At the DFT (r2SCAN) level, a gold substitutional on copper in trigonal HfCuSn (P31m, no. 157) (1 of 9 replaced) shows an energy of substitution of -0.02 eV. According to PET-MAD-S 1.6 (machine-learned potential), a tungsten substitutional on zirconium in tetragonal ordered Hf0.5Zr0.5Ir3 (P4/mmm, no. 123) (1 of 4 replaced) has an energy of substitution of 1.47 eV. At the DFT (r2SCAN) level, a cobalt substitutional on thallium (site 1 of 2) in rhombohedral RbScTl2Cl6 (R3, no. 146) (1 of 6 replaced) shows an energy of substitution of 2.27 eV. According to r2SCAN+D3(BJ)-ATM, Pt substituting for Sn in NiAs-type SnCu (P63/mmc) (1 in 16) has an energy of substitution of 0.47 eV. At the DFT (r2SCAN) level, a manganese substitutional on magnesium in zincblende magnesium selenide (1 of 27 replaced) shows an energy of substitution of 1.07 eV. According to PET-OMat-S (machine-learned potential), a nickel substitutional on silicon in tetragonal Sc3Si2 (P4/mbm, no. 127) (1 of 12 replaced) has an energy of substitution of 0.91 eV. According to DFT (r2SCAN), Sb substituting for Sn in Pb5Sn2Se7 (P-1) (1 in 4) (remark: doubtful: it includes the strain energy of another functional's geometry) has an energy of substitution of 1.05 eV. According to DFT (PBEsol), V substituting for Ti (site 3 of 3) in Cr2Ti3CN4 (R3m) (1 in 12) has an energy of substitution of 1.23 eV. At the DFT (PBEsol) level, O substituting for N (site 7 of 8) in InGa7N8 (Pm) (1 in 16) shows an energy of substitution of -0.98 eV. At the PET-MAD-S 1.6 (machine-learned potential) level, La substituting for Sr (9-fold site) in Sr5MgZn2 (Fmmm) (1 in 20) shows an energy of substitution of 0.12 eV. According to DFT (PBEsol), Zn substituting for Ni (next to 8 Ni and 4 V) in V4Ni5 (I4/mmm) (1 in 15) has an energy of substitution of 0.30 eV. At the WC level, a rubidium substitutional on barium in monoclinic BaSb2P (C2/m, no. 12) (1 of 8 replaced) (remark: doubtful: it includes the strain energy of another functional's geometry) shows an energy of substitution of 1.74 eV. According to DFT (r2SCAN), a tantalum substitutional on molybdenum in orthorhombic molybdenum diphosphide (Cmc21, no. 36) (1 of 12 replaced) has an energy of substitution of -0.18 eV. According to DFT (r2SCAN), Cl substituting for O in LaNiO2 (P4/mmm) (1 in 16) (remark: doubtful) has an energy of substitution of 3.42 eV. At the r2SCAN+rVV10 level, an arsenic substitutional on selenium in monoclinic ordered PdSe0.5S1.5 (P21, no. 4) (1 of 4 replaced) shows an energy of substitution of 0.08 eV. At the DFT (r2SCAN) level, a zinc substitutional on indium (site 1 of 2) in orthorhombic Ca2In3 (Fdd2, no. 43) (1 of 18 replaced) shows an energy of substitution of 0.62 eV. At the TM level, an iridium substitutional on rhodium in rhombohedral Mg3Rh3In (R-3m, no. 166) (1 of 12 replaced) (remark: doubtful: it includes the strain energy of another functional's geometry) shows an energy of substitution of 0.48 eV. According to WC, Fe substituting for Mg in wurtzite MgTe (P63mc) (1 in 24) (remark: doubtful: it includes the strain energy of another functional's geometry) has an energy of substitution of 2.91 eV. According to SevenNet-l3i5 (machine-learned potential), N substituting for O (next to 4 Cu) in Ag2Cu2O3 (Fddd) (1 in 12) has an energy of substitution of 3.05 eV. According to hybrid DFT (HSE06), a phosphorus substitutional on aluminum in rhombohedral perovskite BiAlO3 (1 of 8 replaced) has an energy of substitution of 6.09 eV. At the vdW-DF-C09 level, Cu substituting for Cr in WMo3CrC5 (Amm2) (1 in 5) (remark: doubtful: it includes the strain energy of another functional's geometry) shows an energy of substitution of 3.72 eV. At the DFT (r2SCAN) level, a bismuth substitutional on tin (next to 2 Si and 2 Sn) in monoclinic Sn4Ge3Si5 (Pm, no. 6) (1 of 8 replaced) (remark: doubtful) shows an energy of substitution of 0.82 eV. At the r2SCAN+rVV10+SOC level, Se substituting for P (site 2 of 4) in In7AlP4As4 (Cm) (1 in 12) (remark: doubtful) shows an energy of substitution of 0.22 eV. According to r2SCAN+rVV10, a nickel substitutional on rhodium in tetragonal Mg5RhAg (P4/mmm, no. 123) (1 of 4 replaced) has an energy of substitution of 1.17 eV. At the hybrid DFT (HSE06) level, Co substituting for Pd in PdCuGaO4 (Imma) (1 in 4) shows an energy of substitution of -2.58 eV. At the MS0 level, a vanadium substitutional on zinc (4-fold site) in hexagonal Zn2Mo3O8 (P63mc, no. 186) (1 of 4 replaced) (remark: doubtful: it includes the strain energy of another functional's geometry) shows an energy of substitution of -1.73 eV. According to DFT (PBEsol), an aluminum substitutional on tin in rhombohedral ordered Sn0.25Ge0.75 (R-3m, no. 166) (1 of 8 replaced) has an energy of substitution of 0.02 eV. At the r2SCAN+rVV10 level, a gold substitutional on palladium (next to 4 Nb and 8 Pd) in tetragonal ScNbPd6 (P4/mmm, no. 123) (1 of 24 replaced) shows an energy of substitution of 0.83 eV. According to DFT-LDA, a silver substitutional on palladium (site 3 of 5) in tetragonal Pd12Au3Bi (P4/mmm, no. 123) (1 of 24 replaced) (remark: doubtful: it includes the strain energy of another functional's geometry) has an energy of substitution of -0.11 eV. At the PET-OMat-S (machine-learned potential) level, an arsenic substitutional on antimony (4-fold site) in orthorhombic Ca2IrNi4Sb3 (C222, no. 21) (1 of 9 replaced) shows an energy of substitution of -0.12 eV. At the DFT (r2SCAN) level, platinum on a lattice site in tungsten (1 of 32 replaced) (remark: doubtful) shows an energy of substitution of 0.96 eV. At the rVV10 level, an indium substitutional on tungsten (site 1 of 2) in orthorhombic SnW2MoS8 (Pmm2, no. 25) (1 of 4 replaced) shows an energy of substitution of 3.36 eV.